{"compound": "amorphous Si3N4 with surface densities of 4.3 NH2 and 4.3 NH per nm²", "system": "reaction N-H* + Hf(NMe2)4 → N-Hf(NMe2)3* + HNMe2 (Hf(NMe2)4 = tetrakis(dimethylamido)hafnium) at a full inhibitor layer of butyltrihydroxysilane (bound by Si(nBu)(OH)3 + NH2* → SiC4H11O3* + NH3; 3.4 per nm²), 1.16 nm² cell", "method": "rev-vdW-DF2//r2SCAN+rVV10", "remark": "not checked against measurements; from a constrained structure, not a true saddle; its edge-sharing tetrahedra may be unusually reactive; one patch of a glass that a learned potential made; the slab has a lower form", "ETS relative to the separated reactants [eV]": 6.53, "activation barrier from the adsorbed state [eV]": 7.20, "ΔE‡ shift of the TS level by the inhibitor (inhibited − uninhibited, best site on each) [eV]": 7.16}
{"compound": "bare Ru(0001)", "system": "reaction Ti(NMe2)4 → C8H23N4Ti* + H* (by C-H scission; Ti(NMe2)4 = tetrakis(dimethylamido)titanium) at a full inhibitor layer of acetic acid (bound by AcOH → C2H3O2* + ½ H2; 7.6 per nm²), less one molecule per cell,, 1.57 nm² cell", "method": "rev-vdW-DF2//r2SCAN+rVV10", "remark": "not checked against measurements", "ETS relative to the separated reactants [eV]": 0.97, "activation barrier from the adsorbed state [eV]": 1.46, "ΔE‡ shift of the TS level by the inhibitor (inhibited − uninhibited, best site on each) [eV]": 3.62}